With optB88-vdW//r2SCAN+rVV10, we obtain for CF3COOH adsorbed on clean W(110) surface (A = 1.13 nm² per cell) (remark: not checked against measurements) an adsorption energy of the intact molecule, negative when bound of -2.20 eV.
Calculations on MoF6 adsorbed on clean Cu(111) surface (A = 0.88 nm² per cell) with r2SCAN+rVV10 yield an adsorption energy of the intact molecule, negative when bound of -1.54 eV.
With optB88-vdW//r2SCAN+rVV10, we obtain for ethanethiol adsorbed on SiOCH, modeled as methylated amorphous SiO2 with 2.8 Si-CH3 and 1.4 OH per nm² (A = 1.45 nm² per cell) (remark: not checked against measurements; one patch of a glass that a learned potential made; the slab may have a lower form) an adsorption energy of the intact molecule, negative when bound of -0.78 eV.
With rev-vdW-DF2//r2SCAN+rVV10, we obtain for MoO2Cl2 adsorbed on a full inhibitor layer of pinacolborane (bound by HBpin + H* → BC6H12O2* + H2; 1.7 per nm²), less one molecule per cell, on amorphous Si3N4 with 4.3 NH2 and 4.3 NH per nm² (1.16 nm² cell) (remark: not checked against measurements; one patch of a glass that a learned potential made; the slab has a lower form) an adsorption energy of the intact molecule, negative when bound of -1.28 eV.